compound, space group, method, result
HfV14W, Cmmm, DFT-r2SCAN, mean Bader basin volume (Hf) 15.6 Å³; mean Bader basin volume (V) 13.5 Å³; mean Bader basin volume (W) 22.6 Å³
CaNi2Zn2, I4/mmm, DFT-r2SCAN, mean Bader basin volume (Ca) 13.5 Å³; mean Bader basin volume (Ni) 17.0 Å³; mean Bader basin volume (Zn) 16.8 Å³